Calculated properties

Compound  Space group  Method  Result
KTlSiS$_{3}$  C2/m, #12  r2SCAN+rVV10  field gradient Vzz (Si) -2.64 ×10²¹ V/m²; field gradient's asymmetry (Si) 0.97
Zr$_{2}$Co$_{3}$Ga$_{4}$  Fmmm, #69  r2SCAN  mean Bader charge (Zr) 1.46 e; mean Bader charge (Co) -0.59 e; mean Bader charge (Ga) -0.29 e
CsCd$_{4}$As$_{3}$  R$\bar{3}$m, #166  r2SCAN+rVV10  colour CIELAB (L*) 64; colour CIELAB (a*) 5; colour CIELAB (b*) -10; colour CIELAB (C*) 11
C$_{5}$H$_{6}$ClN$_{3}$O  Pnma, #62  r2SCAN+rVV10  distance to the next valence band 0.00 eV
Sc3InO  Cm  r2SCAN  plasma frequency 1.92 eV; rms Fermi velocity 2.36 ×10⁵ m/s; resistivity times mean free path 33.3 ×10⁻¹⁶ Ω m²; lowest plasma frequency 1.60 eV; highest plasma frequency 2.24 eV; resistivity times mean free path along best axis 23.7 ×10⁻¹⁶ Ω m²
VCr$_{2}$Mn  F$\bar{4}$3m, #216  r2SCAN  mean Bader basin volume (V) 11.5 Å³; mean Bader basin volume (Cr) 13.2 Å³; mean Bader basin volume (Mn) 14.5 Å³
HfZrTa$_{2}$Sn$_{2}$  I4mm, #107  r2SCAN  electrons per atom (filled shells, Hf 5d) 3.1; band centre from the Fermi level (filled shells, Hf 5d) -1.91 eV; electrons per atom (filled shells, Zr 4d) 3.1; band centre from the Fermi level (filled shells, Zr 4d) -1.76 eV; electrons per atom (filled shells, Ta 5d) 4.1; band centre from the Fermi level (filled shells, Ta 5d) -1.89 eV
LiAgPuO$_{4}$  Imma, #74  r2SCAN+U  volume 13.6 Å³ per atom